Calculated properties

r²SCAN predicts that Sb4Si3O12 in I-43d has a density of 4.61 g/cm³, an energy above competing phases of 7 meV/atom and a cohesive energy of 5.23 eV/atom.

r²SCAN+rVV10 predicts that tetragonal Ta4AgSe2 in I4/mmm has a volume of 18.1 Å³/atom.

r²SCAN+rVV10 gives hexagonal LuInSe2 in P6_3/mmc a calculated band gap of 0.48 eV.

r²SCAN gives KCo2Al9 in P6/mmm a shear modulus of 60 GPa and a Young's modulus of 145 GPa.

r²SCAN predicts that tetragonal HfTi2O6 in I4_1/amd (remark: no self-trapped carrier was found) has an electron self-trapping energy of 0.00 eV.

PET-MAD, on structures that it relaxed and DFT didn't predicts that the (210) face of orthorhombic Co3WN4 in Pmn2_1 (remark: on (210), with the saddle 0.21 eV below the gas) has a barrier to splitting gaseous NH3 by a learned potential, which relaxed the structures of 0.00 eV.

r²SCAN predicts that monoclinic Mg2As2O7 in P2_1/c has a depth of the self-trapped hole's level of 2.42 eV and a hole self-trapping energy of 0.95 eV.

r²SCAN predicts that monoclinic Ce2IrAg in P2_1/m has a volume of 25.3 Å³/atom.